| crystal | system | theory | remark | result |
|---|---|---|---|---|
| bare Ru(0001) | reaction RuO4 → RuO3* + O* at a full inhibitor layer of butanoic acid (bound by nPrCOOH → C4H7O2* + ½ H2; 6.3 per nm²), 1.57 nm² cell, gas at 10 Pa | transition-state theory on rev-vdW-DF2//r2SCAN+rVV10 | not checked against measurements; from a constrained structure, not a true saddle; the adsorbed precursor is ionized, so this holds only at about one per cell; the inhibitors move aside, over an unknown barrier; the rate leaves out the wait in a deeper state, so may be far too fast; the top may be a constrained point on the way into the layer; with estimated vibrations | decadic logarithm of the rate coefficient in s⁻¹ for reaction out of the adsorbed state at 250 °C -13.7 |
| bare W(110) | bis(tert-butylimido)bis(dimethylamido)molybdenum adsorbed on a full inhibitor layer of aniline (bound by aniline → C6H6N* + ½ H2; 2.7 per nm²), less one molecule per cell,, 1.48 nm² cell | r2SCAN+rVV10 | - | nearest-neighbour distance from the molecule's H to surface W 2.38 Å; z(Mo, precursor) − z(top heavy atom, undisturbed layer) 3.4 Å; total Bader charge of the adsorbed molecule -0.04 e |
| amorphous HfO2 with 6.7 OH per nm² | reaction O-H* + HfCp(OMe)3 → O-Hf(OMe)3* + CpH (HfCp(OMe)3 = (cyclopentadienyl)trimethoxohafnium) at a full inhibitor layer of butanethiol (bound by BuSH + OH* → C4H9S* + H2O; 3.3 per nm²), 1.19 nm² cell, gas at 10 Pa | transition-state theory on rev-vdW-DF2//r2SCAN+rVV10 | not checked against measurements; one patch of a glass that a learned potential made; with estimated vibrations | decadic logarithm of the rate coefficient in s⁻¹ for reaction out of the adsorbed state at 250 °C -5.9 |
| bare Cu(111) | reaction NiCp2 → C10H9Ni* + H* (by C-H scission; NiCp2 = bis(cyclopentadienyl)nickel) at a full inhibitor layer of aniline (bound by aniline → C6H6N* + ½ H2; 5.4 per nm²), 1.48 nm² cell, gas at 10 Pa | transition-state theory on r2SCAN+rVV10 | not checked against measurements; a surface atom is drawn up, over an unknown barrier; from a constrained structure, not a true saddle; its electronic state is in doubt; the final products' energy is unknown; with estimated vibrations | log10 of the site-normalized net reaction rate in s⁻¹ at 150 °C, with competing channels neglected -31.9; log10 of the site-normalized net reaction rate in s⁻¹ at 250 °C, with competing channels neglected -25.8; log10 of the site-normalized net reaction rate in s⁻¹ at 350 °C, with competing channels neglected -21.5 |
| amorphous Al2O3 with 7.2 OH per nm² | reaction O-H* + MoO2(acac)2 → O-MoO2(acac)* + Hacac (MoO2(acac)2 = bis(acetylacetonato)dioxomolybdenum) at a full inhibitor layer of bis(dimethylamino)dimethylsilane (bound by SiMe2(NMe2)2 + H* → SiC4H12N* + C2H7N; 1.8 per nm²), less one molecule per cell,, 1.11 nm² cell, gas at 10 Pa | transition-state theory on r2SCAN+rVV10 | not checked against measurements; one patch of a glass that a learned potential made; the slab has a lower form; with estimated vibrations | Arrhenius activation energy of the gaseous product's desorption step, 250 °C 0.79 eV; log10 of the pre-exponential factor for product desorption in s⁻¹ at 250 °C 17.9; log10(k$_{des}$/s⁻¹) of the gaseous product at 250 °C 10.3 |
| bare Mo(110) | reaction C8H17S* → C8H16 + SH* at a full inhibitor layer of 1-octanethiol (bound by OctSH → C8H17S* + ½ H2; 5.9 per nm²), 1.54 nm² cell | RPBE//r2SCAN+rVV10 | r2SCAN+rVV10 missed its lab check on layers' densities and losses | reaction energy to the adsorbed products 1.44 eV; ΔE$_{rxn}$ to the separated products -0.88 eV; byproduct desorption energy, E$_{des}$ -2.32 eV |
| hydroxylated h-La$_2$O$_3$(0001) with 10.0 OH nm⁻² | reaction Ru(tmm)(CO)3 → RuC7H6O3* (in which the surface's O-H bond parts; Ru(tmm)(CO)3 = tricarbonyl(trimethylenemethane)ruthenium) at a full inhibitor layer of aniline (bound by aniline + OH* → C6H6N* + H2O; 3.3 per nm²), less one molecule per cell,, 1.20 nm² cell, gas at 10 Pa | transition-state theory on optB88-vdW//r2SCAN+rVV10 | not checked against measurements; other bonds change too; the slab has a lower form; the surface has many forms, and lower ones may exist; with estimated vibrations | log10 of the rate constant of the reverse reaction in s⁻¹ at 250 °C 6.3 |
| hydroxylated α-cristobalite SiO$_2$(101) (4.9 single silanols/nm²) | reaction O-H* + Hf(NEtMe)4 → O-Hf(NEtMe)3* + HNEtMe (Hf(NEtMe)4 = tetrakis(ethylmethylamido)hafnium), 1.63 nm² cell, gas at 10 Pa | transition-state theory on r2SCAN+rVV10 | this method missed its lab check on sticking probabilities; an upper limit; no saddle was found | decadic logarithm of the reaction probability per incident molecule at 250 °C 0.0 |
| β-Si3N4(0001) with 6.0 OH and 6.0 NH per nm², carrying the product of O-H* + Ru(acac)2(CO)2 → O-Ru(acac)(CO)2* + Hacac | H2 adsorbed, 1.50 nm² cell | r2SCAN+rVV10 | the precursor's own reaction is doubtful; the slab has a lower form | supercell dipole moment change due to adsorption, positive when the positive end points to the vacuum 0.48 e Å; ZPE correction to E$_{ads}$ 0.18 eV; entropy change upon adsorption within the harmonic approximation, T = 250 °C, p = 1 bar -124 J/(mol K) |
| TiN(111) with a full O layer on the sites of the next N layer and one third of the O terminated by H, versus amorphous SiO$_2$ (4.1 OH/nm²) | initial uptake of WCl5 with no inhibitor, precursor at 10 Pa | transition-state theory on optB88-vdW//r2SCAN+rVV10 (no better than guessing on published processes) | r2SCAN+rVV10 missed its lab check on sticking probabilities; first steps on ideal surfaces, not a film's selectivity; one patch of a glass that a learned potential made; the slab has a lower form; this approach missed its lab check on selectivity; uptake on oxidised TiN may be too low | decimal log of the ratio of uptake rates on oxidized TiN and on SiO$_2$ at 250 °C -1.3; decimal log of the ratio of uptake rates on oxidized TiN and on SiO$_2$ at 400 °C -1.5; decimal log of the ratio of uptake rates on oxidized TiN and on SiO$_2$ at 550 °C -1.4 |
| native cobalt oxide, modelled as wurtzite CoO(0001) with 5.7 bridging OH/nm² | reaction O-H* + Ru(cymene)(chd) → O-Ru(cymene)(chd·H)* (Ru(cymene)(chd) = (1,3-cyclohexadiene)(p-cymene)ruthenium), 1.40 nm² cell | r2SCAN+rVV10 | - | final-state (FS) bond length of the new H–C bond 1.10 Å; final-state (FS) bond length of the new Ru–O bond 2.12 Å |
| bare TiN(100) | reaction [C6H6N]* + InCp → C5H5* + [C6H6N]In (InCp = (cyclopentadienyl)indium) at a full inhibitor layer of aniline (bound by aniline → C6H6N* + ½ H2; 4.5 per nm²), 1.78 nm² cell | rev-vdW-DF2//r2SCAN+rVV10 | not checked against measurements; from a constrained structure, not a true saddle | TS energy relative to separated reactants 3.96 eV |